Within mBEEF, SnGeO4 (Cmmm) (+2.4% biaxial strain in the (100) plane) is found to have a theoretical E_g (direct) of 1.243 eV. Within rev-vdW-DF2, HfZr3STe7 (P3m1) (+1.6% biaxial strain in the (0001) plane, other dimensions held) is found to have a N(E) within ~0.4 eV of E_F of 0.339 states/eV per atom, a strain energy of 3.765 meV atom⁻¹ and an avg. in-plane stress (+ = tension) of 1.364 GPa. Within WC, MoWO6 (No. 99) (remark: doubtful: it includes the strain energy of another functional's geometry) is found to have a formation energy from the elements of -2.08 eV atom⁻¹. BaSr2Cu4 (No. 71) was studied in GGA-PBEsol, where its formation energy from the elements equals 0.01 eV atom⁻¹. Within vdW-DF, orthorhombic yttrium orthochromite (remark: not the ground state) is found to have a magnetic moment per atom of 0.60 μB/atom. Within DFT-LDA, NiPt2AgAl4 (No. 47) is found to have a N(E) within ~0.2 eV of E_F of 0.296 states/eV per atom. Within GAM, BiCuO2 (No. 166) is found to have a direction-averaged hole mass m_h (harmonic mean) of 1.599 m₀, an isotropic shear modulus μ (Hill approximation) of 23.35 GPa, a modulus of elasticity (Hill average) of 64.38 GPa, a c11 of 122.9 GPa and a c12 of 53.27 GPa. Mo4Cu3O12 (No. 204) was studied in GGA-PBEsol, where its N(E) within ~0.4 eV of E_F equals 0.317 states/eV per atom.